First-principles data

Within rev-vdW-DF2//r²SCAN+rVV10, the etch step (*Si)2(*SiBr)SiBr + H2O(g) → (*Si)2SiBr(OH) + *SiHBr (H2O breaking the Si-Si dimer bond) on Si(100)(2×1) with two Br atoms per dimer (one on each Si) (in-plane cell area of 1.18 nm²) (remark: not checked against measurements) is found to have an adsorption energy before reaction (negative if bound) of -0.15 eV and a reaction energy (from the separated reactants to the product) of 0.20 eV.
The reaction O-SiMe3* + NH3 → O-H* + SiMe3(NH2) (inhibitor's displacement; following O-H* + SiMe3(NMe2) → O-SiMe3* + HNMe2; the grafted Si is bonded to one O of the surface) on α-cristobalite SiO₂(101) with single silanols (one OH per surface Si) at 4.9 per nm² (surface supercell of 1.63 nm²) was studied in ωB97M-V//r²SCAN+rVV10 with a CCSD(T) cluster correction (remark: not checked against measurements), where its adsorption energy before reaction (negative if bound) equals -0.65 eV, its reaction energy (from the separated reactants to the separated products) equals 1.10 eV, its reaction energy (from the separated reactants to the adsorbed products, before desorption) equals 0.29 eV and its desorption energy of the gaseous product equals 0.81 eV.